First-principles data

| formula | symmetry | case | functional | remark | result | measured |
|---|---|---|---|---|---|---|
| Rb2RaSiS4 | I-42m | - | r2SCAN+rVV10 | - | mass density 3.94 g/cm^3; E_hull (compound itself excluded from the hull) 96 meV atom⁻¹; E_coh 4.06 eV atom⁻¹ | - |
| ordered Na0.5Li0.5BF4 | Ima2 | - | r2SCAN0 | - | net magnetic moment μ 0.00 μB/atom | - |
| Ba14O24TaTm5 | R-3 | - | HSE | 4f levels left out | theoretical lowest direct bandgap 4.72 eV | - |
| As2K2Pt | Cmcm | treated as non-magnetic | r²SCAN | - | atomic volume 28.1 Å3/atom | - |
| Nb2O6V | P21/c | - | r2SCAN+U | - | mass density 5.30 g/cm^3 | - |
| SrAl2H2 | P-3m1 | - | the RPA on formation and cohesion (on PBE's orbitals) | - | E_coh (RPA) 2.91 eV atom⁻¹; compound formation energy from RPA total energies -0.35 eV atom⁻¹ | - |
| CH3PCl3 | P1 | - | r2SCAN+D4 | - | formation energy from the elements -0.54 eV atom⁻¹ | - |
| H2InRb | I41/amd | - | G0W0@r2SCAN | - | minimum direct gap from r²SCAN-based G₀W₀ 1.38 eV; difference between the direct and fundamental band gaps (G0W0 from r2SCAN) 0.00 eV | - |
| InMg4NdPt3 | Amm2 | - | r²SCAN | - | mass density 8.61 g/cm^3; E_hull (compound itself excluded from the hull) 77 meV atom⁻¹; D(EF) 0.41 per eV per atom | - |
| Co3Li2O8Te | C2/m | - | r2SCAN+U | - | atomic volume 10.2 Å3/atom | - |
| BN3OSi2 | R32 | - | r²SCAN | - | atomic volume 12.0 Å3/atom | - |
| Ag5O9S2 | Imm2 | - | r²SCAN | - | atomic volume 14.1 Å3/atom | - |
| PbF4 | P4/mbm | no spin | r²SCAN | - | mass density 3.88 g/cm^3; E_coh 3.26 eV atom⁻¹ | PbF4 (I4/mmm): density 6.7 g/cm³ (293 K), cohesive energy 3.02 eV per atom (heats of formation) |
| Cl13Cs3SiSn3 | Pm | - | HSEsol | - | formation energy from the elements -1.48 eV atom⁻¹ | - |
| MnNaO6RuSr | P1 | - | r2SCAN+U | - | mass density 5.48 g/cm^3; D(EF) 0.028 per eV per atom | - |
| Mn5PSi2 | I4/mcm | - | r²SCAN | - | formation energy from the elements -0.35 eV atom⁻¹ | - |
| Cd2InKTe4 | I-42m | - | GGA-PBE | - | mass density 4.56 g/cm^3; E_hull (compound itself excluded from the hull) 80 meV atom⁻¹; E_coh 2.30 eV atom⁻¹ | - |
| AlBr2STl | P21 | - | HSE | - | theoretical lowest direct bandgap 4.06 eV | - |
| GeIn2Na2Se6 | Cc | - | r²SCAN | - | electronic part of the relative permittivity at the r²SCAN level 5.28 | - |
| Cl6CoNiRb2 | P4/mmm | - | r2SCAN+U+rVV10 | - | maximum on-site magnetic moment 2.63 μB; saturation magnetisation μ_0M_s 0.00 T; E(lowest non-FM order) − E(FM) -109 meV per magnetic atom | - |
| O5Rb4Tl4Zn | I-4 | - | r2SCAN+rVV10 | - | theoretical Eg 1.29 eV | - |
| AgAt4In | I-4 | - | HSE | - | theoretical lowest direct bandgap 2.40 eV; mass density 5.86 g/cm^3; E_hull (compound itself excluded from the hull) -28 meV atom⁻¹ | - |
| AsCrS | Pca21 | - | r²SCAN | - | mass density 5.02 g/cm^3; E_hull (compound itself excluded from the hull) 55 meV atom⁻¹; E_coh 3.72 eV atom⁻¹ | - |
| Fe7Ni | Im-3m | - | r²SCAN | - | maximum on-site magnetic moment 2.88 μB; saturation magnetisation μ_0M_s 2.46 T; abs(P(EF)) 15 %; E(lowest non-FM order) − E(FM) 170 meV per magnetic atom | - |